DFT results

wurtzite AlN, substitutional Be impurity at the Al site complexed with a H interstitial defect (Be_Al–H_i), in its lowest form at each charge by hybrid DFT (HSE06) (remark: the pair may not be bound; not checked against measurements) => ε(0/-2) − E_VBM at ΔV/V = -1.5% (hydrostatic) 4.422 eV, ε(0/-2) − E_VBM at ΔV/V = +1.5% (hydrostatic) 4.408 eV, defect level E(0/-2) − Ev, (001) biaxial strain of -2% 4.657 eV, defect level E(0/-2) − Ev, (001) biaxial strain of +2% 4.147 eV, thermodynamic transition level (0/-2) relative to the valence band maximum, uniaxial stress along [100] giving -1% strain, energetically preferred orientation 4.464 eV, thermodynamic transition level (0/-2) relative to the valence band maximum, uniaxial stress along [100] giving +1% strain, energetically preferred orientation 4.366 eV
α-Al2O3 [No. 167], substitutional Ca impurity at the Al site complexed with the Al vacancy (CaAl–VAl), in its lowest form at each charge by hybrid DFT (HSE06) (remark: the supercell may bias an open shell's anisotropy; not checked against measurements) => ε(-2/-3) − E_VBM at ΔV/V = -1.5% (hydrostatic) 2.468 eV, ε(-2/-3) − E_VBM at ΔV/V = +1.5% (hydrostatic) 2.385 eV, defect level E(-2/-3) − Ev, (001) biaxial strain of -2% 2.533 eV, defect level E(-2/-3) − Ev, (001) biaxial strain of +2% 2.130 eV, thermodynamic transition level (-2/-3) relative to the valence band maximum, uniaxial stress along [100] giving -1% strain, energetically preferred orientation 2.458 eV, thermodynamic transition level (-2/-3) relative to the valence band maximum, uniaxial stress along [100] giving +1% strain, energetically preferred orientation 2.402 eV
ordered Hf0.5Zr0.5O2 [No. 7], substitutional La impurity at the Hf site complexed with a substitutional La impurity at the Zr site (LaHf–LaZr), an ordered alloy, in its lowest form at each charge by hybrid DFT (HSE06) (remark: the pair may not be bound; its two charges lie on unlike sites or axes; not checked against measurements) => ε(0/-2) − E_VBM at ΔV/V = -1.5% (hydrostatic) 1.176 eV, ε(0/-2) − E_VBM at ΔV/V = +1.5% (hydrostatic) 1.173 eV, defect level E(0/-2) − Ev, (001) biaxial strain of -2% 1.149 eV, defect level E(0/-2) − Ev, (001) biaxial strain of +2% 1.181 eV, Fermi level above EV at which the stable charge state changes between 0 and -2, at -1% strain under uniaxial stress along [100] 1.161 eV, Fermi level above EV at which the stable charge state changes between 0 and -2, at +1% strain under uniaxial stress along [100] 1.181 eV
zinc-blende ZnSe [No. 216], substitutional In impurity at the Zn site complexed with the Se vacancy (InZn–VSe), in its lowest form at each charge by hybrid DFT (HSE06) (remark: the pair may not be bound; not checked against measurements) => ε(+3/+1) − E_VBM at ΔV/V = -1.5% (hydrostatic) 0.322 eV, ε(+3/+1) − E_VBM at ΔV/V = +1.5% (hydrostatic) 0.519 eV, ε(+3/+1) − E_VBM at +2% (001) biaxial strain, lowest-energy orientation 0.436 eV, thermodynamic transition level (+3/+1) relative to the valence band maximum, uniaxial stress along [110] giving +1% strain, energetically preferred orientation 0.423 eV
monoclinic Ga2O3, substitutional Zr impurity at the Ga site complexed with a H interstitial defect (Zr_Ga–H_i), in its lowest form at each charge by hybrid DFT (HSE06) (remark: the pair may not be bound; not checked against measurements) => ε(+2/0) − E_VBM at ΔV/V = -1.5% (hydrostatic) 3.810 eV, ε(+2/0) − E_VBM at ΔV/V = +1.5% (hydrostatic) 3.801 eV, defect level E(+2/0) − Ev, (001) biaxial strain of -2% 3.871 eV, defect level E(+2/0) − Ev, (001) biaxial strain of +2% 3.652 eV, Fermi level above EV at which the stable charge state changes between +2 and 0, at -1% strain under uniaxial stress along [100] 3.823 eV, Fermi level above EV at which the stable charge state changes between +2 and 0, at +1% strain under uniaxial stress along [100] 3.788 eV
monoclinic HfO2 [P21/c], interstitial W, in its lowest form at each charge by hybrid DFT (HSE06) (remark: the supercell may bias an open shell's anisotropy; not checked against measurements) => ε(+2/+1) − E_VBM at ΔV/V = -1.5% (hydrostatic) 3.936 eV, ε(+2/+1) − E_VBM at ΔV/V = +1.5% (hydrostatic) 3.843 eV, defect level E(+2/+1) − Ev, (001) biaxial strain of -2% 3.771 eV, defect level E(+2/+1) − Ev, (001) biaxial strain of +2% 4.002 eV, Fermi level above EV at which the stable charge state changes between +2 and +1, at -1% strain under uniaxial stress along [100] 3.930 eV, Fermi level above EV at which the stable charge state changes between +2 and +1, at +1% strain under uniaxial stress along [100] 3.821 eV
hexagonal La2O3 [No. 164], substitutional Sr impurity at the La site complexed with a H interstitial defect (Sr_La–H_i), in its lowest form at each charge by hybrid DFT (HSE06) (remark: the pair may not be bound; not checked against measurements) => ε(0/-2) − E_VBM at ΔV/V = -1.5% (hydrostatic) 3.521 eV, ε(0/-2) − E_VBM at ΔV/V = +1.5% (hydrostatic) 3.505 eV, defect level E(0/-2) − Ev, (001) biaxial strain of -2% 3.516 eV, defect level E(0/-2) − Ev, (001) biaxial strain of +2% 3.408 eV, thermodynamic transition level (0/-2) relative to the valence band maximum, uniaxial stress along [100] giving -1% strain, energetically preferred orientation 3.487 eV, thermodynamic transition level (0/-2) relative to the valence band maximum, uniaxial stress along [100] giving +1% strain, energetically preferred orientation 3.506 eV
CaF2 [Fm-3m], Na on Ca's site next to Na on Ca's site, in its lowest form at each charge by hybrid DFT (HSE06) (remark: the spin is unsure; the supercell may bias an open shell's anisotropy; not checked against measurements) => ε(+1/0) − E_VBM at ΔV/V = -1.5% (hydrostatic) 0.678 eV, ε(+1/0) − E_VBM at ΔV/V = +1.5% (hydrostatic) 0.716 eV, ε(+1/0) − E_VBM at -2% (001) biaxial strain, lowest-energy orientation 0.666 eV, ε(+1/0) − E_VBM at +2% (001) biaxial strain, lowest-energy orientation 0.736 eV, thermodynamic transition level (+1/0) relative to the valence band maximum, uniaxial stress along [110] giving -1% strain, energetically preferred orientation 0.696 eV, thermodynamic transition level (+1/0) relative to the valence band maximum, uniaxial stress along [110] giving +1% strain, energetically preferred orientation 0.704 eV
4H-SiC [No. 186], C-on-Si antisite defect complexed with a substitutional P impurity at the Si site (CSi–PSi), in its lowest form at each charge by hybrid DFT (HSE06) (remark: not checked against measurements) => ε(+1/-1) − E_VBM at ΔV/V = -1.5% (hydrostatic) 3.028 eV, ε(+1/-1) − E_VBM at ΔV/V = +1.5% (hydrostatic) 2.906 eV, defect level E(+1/-1) − Ev, (001) biaxial strain of +2% 2.639 eV, thermodynamic transition level (+1/-1) relative to the valence band maximum, uniaxial stress along [100] giving -1% strain, energetically preferred orientation 2.888 eV, thermodynamic transition level (+1/-1) relative to the valence band maximum, uniaxial stress along [100] giving +1% strain, energetically preferred orientation 2.849 eV
diamond cubic Si [Fd-3m], Au on Si's site next to S on Si's site, in its lowest form at each charge by hybrid DFT (HSE06) => ε(0/-1) − E_VBM at ΔV/V = -1.5% (hydrostatic) 0.978 eV, ε(0/-1) − E_VBM at ΔV/V = +1.5% (hydrostatic) 0.994 eV, thermodynamic transition level (0/-1) relative to the valence band maximum, uniaxial stress along [110] giving -1% strain, energetically preferred orientation 0.966 eV, thermodynamic transition level (0/-1) relative to the valence band maximum, uniaxial stress along [110] giving +1% strain, energetically preferred orientation 0.986 eV
zinc-blende GaSb [No. 216], substitutional Be impurity at the Ga site complexed with the Sb vacancy (BeGa–VSb), in its lowest form at each charge by hybrid DFT (HSE06) (remark: not checked against measurements) => ε(+2/0) − E_VBM at ΔV/V = -1.5% (hydrostatic) 0.003 eV, ε(+2/0) − E_VBM at ΔV/V = +1.5% (hydrostatic) 0.213 eV, ε(+2/0) − E_VBM at +2% (001) biaxial strain, lowest-energy orientation 0.095 eV, thermodynamic transition level (+2/0) relative to the valence band maximum, uniaxial stress along [110] giving +1% strain, energetically preferred orientation 0.100 eV
zinc-blende InP, substitutional Si impurity at the In site complexed with the P vacancy (SiIn–VP), in its lowest form at each charge by hybrid DFT (HSE06) (remark: the pair may not be bound) => ε(+2/+1) − E_VBM at ΔV/V = -1.5% (hydrostatic) 0.537 eV, ε(+2/+1) − E_VBM at -2% (001) biaxial strain, lowest-energy orientation 0.354 eV, thermodynamic transition level (+2/+1) relative to the valence band maximum, uniaxial stress along [110] giving -1% strain, energetically preferred orientation 0.503 eV, thermodynamic transition level (+2/+1) relative to the valence band maximum, uniaxial stress along [110] giving +1% strain, energetically preferred orientation 0.641 eV
zinc-blende ZnS [F-43m], Pb on Zn's site, in its lowest form at each charge by hybrid DFT (HSE06) (remark: not checked against measurements) => ε(+1/0) − E_VBM at ΔV/V = -1.5% (hydrostatic) 1.131 eV, ε(+1/0) − E_VBM at ΔV/V = +1.5% (hydrostatic) 1.102 eV, defect level E(+1/0) − Ev, (001) biaxial strain of -2% 1.071 eV, defect level E(+1/0) − Ev, (001) biaxial strain of +2% 1.002 eV, Fermi level above EV at which the stable charge state changes between +1 and 0, at -1% strain under uniaxial stress along [110] 1.076 eV, Fermi level above EV at which the stable charge state changes between +1 and 0, at +1% strain under uniaxial stress along [110] 1.084 eV
C-type Y2O3, substitutional Ca impurity at the Y site complexed with a substitutional N impurity at the O site (CaY–NO), in its lowest form at each charge by hybrid DFT (HSE06) (remark: the supercell may bias an open shell's anisotropy; not checked against measurements) => ε(+2/+1) − E_VBM at ΔV/V = -1.5% (hydrostatic) 1.991 eV, ε(+2/+1) − E_VBM at ΔV/V = +1.5% (hydrostatic) 2.117 eV, ε(+2/+1) − E_VBM at -2% (001) biaxial strain, lowest-energy orientation 1.844 eV, ε(+2/+1) − E_VBM at +2% (001) biaxial strain, lowest-energy orientation 2.049 eV, thermodynamic transition level (+2/+1) relative to the valence band maximum, uniaxial stress along [110] giving -1% strain, energetically preferred orientation 2.010 eV, thermodynamic transition level (+2/+1) relative to the valence band maximum, uniaxial stress along [110] giving +1% strain, energetically preferred orientation 2.047 eV